compound; space group; system; theory; remark; result
rhombohedral BiKSe2; R-3m; substitutional Sr impurity at the Bi site; the study of a defect (r²SCAN+rVV10, against HSE06's band edges); -; ΔEf of the defect at midgap under optimal growth conditions for its formation 0.13 eV
orthorhombic Nb2Hf3B6; Cmmm; -; r²SCAN; -; net magnetic moment μ 0.00 μB per atom
hexagonal lithium barium phosphate; P63; (10-12) surface plane; r²SCAN; -; surface energy per unit area 0.80 J/m²
monoclinic Ru2MoZrP2; P21/m; -; GGA-PBEsol; -; volume 14.1 Å^3/atom
tetragonal AuNa2; I4/mcm; (100) surface plane; GGA-PBE; -; surface energy per unit area 0.38 J/m²
HF with TFA additive at 230 °C, 10000 Pa; -; -; B3LYP-D3(BJ); the pressure is the additive's, beside 1,000 Pa of HF; ETS with helper on nitride -0.45 eV
tetragonal Ru2BaB2; I4/mmm; (001) surface plane; r²SCAN; -; surface energy per unit area 0.77 J/m²
Ge3SiO8; C2/m; start: r²SCAN; GW (G0W0 from r²SCAN); -; calculated energy gap 5.31 eV